Computed values

Q: What does ωB97X-D3(BJ) give for the transition state of the gas-phase ligand exchange Ir(MeCp)(chd) + AlH3 → IrH(chd) + AlH2(MeCp) (singlet path, step 1 of 2; chd: 1,3-cyclohexadiene)?
A: The interatomic distance R(Ir-C) for the bond cleaved during the reaction is 2.17 Å, the MBO of the Ir–C bond that breaks in the reaction is 1.52, the interatomic distance R(Al-H) for the bond cleaved during the reaction is 1.62 Å, the MBO of the Al–H bond that breaks in the reaction is 0.80, the separation of the iridium and hydrogen atoms between which the reaction forms a bond is 2.36 Å and the Mayer bond order of the Ir–H bond formed in the reaction is 0.12.